Calculated properties

r2SCAN gives an O atom (bonded to 2 Ga and 1 Zn; 3.34 Å from the defect) at an O vacancy (charge +2; the missing O was bonded to 1 In, 2 Ga and 1 Zn; nearest metals In at 2.4 Å, Ga at 2.5 Å, Zn at 2.5 Å, Ga at 2.7 Å and Ga at 3.3 Å) in amorphous InGaZnO4 of low density (5.53 g/cm³) (remark: such values missed their lab check; a learned potential made the glass) a ¹⁷O quadrupole coupling constant (C_Q) of 5.41 MHz and an electric-field-gradient (EFG) asymmetry η of 0.61.

r2SCAN+rVV10 predicts that the reaction O-H* + MoO2Br2 → O-MoO2Br* + HBr at a full inhibitor layer of acetic acid (bound by AcOH + OH* → C2H3O2* + H2O; 3.4 per nm²), less one molecule per cell, on a-SiO2 (4.1 OH/nm²) (1.45 nm² of surface per supercell) (remark: one patch of a glass that a learned potential made; the slab has a lower form) has a Bader charge of the reacting O atom at the transition state of -1.43 e, a Bader charge of the reacting H atom at the transition state of 0.42 e, a Bader charge of the reacting Mo atom at the transition state of 2.55 e and a Bader charge of the reacting Br atom at the transition state of -0.42 e.